Computed values

| compound | symmetry | case | method | remark | result |
|---|---|---|---|---|---|
| RuIrO4 | Cmmm | Cl substituting for O (next to 2 Ir and 1 Ru), 1 in 16 | PBEsol | - | density of states N(E) averaged over approximately E_F ± 0.4 eV 0.513 states/eV per atom |
| Mo3PbO8 | Immm | - | SCAN+rVV10 | - | density of states N(E) averaged over approximately E_F ± 0.4 eV 0.262 states/eV per atom; DOS spin polarization near E_F 83.70 %; maximum local spin moment 1.518 μ_B |
| VMoPt4Si6 | Pm | neutral Si vacancy (site 4 of 6), 24-atom cell | HSE06 | - | density of states N(E) averaged over approximately E_F ± 0.4 eV 0.266 states/eV per atom |
| VZn2Ga | P4/mmm | neutral Ga vacancy, 32-atom cell | LDA | - | density of states N(E) averaged over approximately E_F ± 0.4 eV 0.453 states/eV per atom |
| Sc4Ru2PdGa | R-3m | - | r2SCAN+D3(BJ) | - | density of states N(E) averaged over approximately E_F ± 0.4 eV 0.457 states/eV per atom |
| Ta4Al2CN | P-3m1 | - | PBEsol | - | density of states N(E) averaged over approximately E_F ± 0.4 eV 0.311 states/eV per atom |
| Sc2TeS | P63/mmc | (11-20) surface, 7.6 Å film | r2SCAN+SOC | - | density of states N(E) averaged over approximately E_F ± 0.4 eV 0.669 states/eV per atom |
| Ba5LaO6 | C2/m | neutral Ba vacancy (site 3 of 3), 36-atom cell | r2SCAN+D3(BJ)-ATM | - | density of states N(E) averaged over approximately E_F ± 0.4 eV 0.116 states/eV per atom |
| YSi3 | I4/mmm | Mn-on-Y substitution (17-fold site), 1 in 8 | HSE06 | - | density of states N(E) averaged over approximately E_F ± 0.4 eV 0.298 states/eV per atom; DOS spin polarization near E_F 1.05 %; total spin magnetic moment of the cell 4.525 μ_B; maximum local spin moment 4.470 μ_B |
| Pd5SnSi | P4/mmm | - | HSE06 | - | density of states N(E) averaged over approximately E_F ± 0.4 eV 0.157 states/eV per atom |
| NbCr6Ge6 | P6/mmm | - | TM | - | density of states N(E) averaged over approximately E_F ± 0.4 eV 0.891 states/eV per atom |
| WRh3 | P63/mmc | - | r2SCAN+rVV10 | - | density of states N(E) averaged over approximately E_F ± 0.4 eV 0.672 states/eV per atom |
| Mg6PtIn2 | P31m | Ga substituting for In, 1 in 12 | PBEsol | - | density of states N(E) averaged over approximately E_F ± 0.4 eV 0.360 states/eV per atom |
| Ge7C5 | Cm | - | LDA | doubtful | density of states N(E) averaged over approximately E_F ± 0.4 eV 0.127 states/eV per atom |
| Sr2Cu3ZnSn4 | P-4m2 | - | r2SCAN | - | density of states N(E) averaged over approximately E_F ± 0.4 eV 0.337 states/eV per atom |
| TaNbRu6 | P4/mmm | - | PBEsol | - | density of states N(E) averaged over approximately E_F ± 0.4 eV 1.095 states/eV per atom; enthalpy of mixing ΔH_mix from the Pm-3m end members NbRu3 and TaRu3 -0.556 meV per atom |